Calculated properties

crystal	space group	case	method	energy of formation [eV]
TaVO5	P21/c	neutral V vacancy, site 4e at 0.35 0.24 0.91, V-rich	r2SCAN	12.56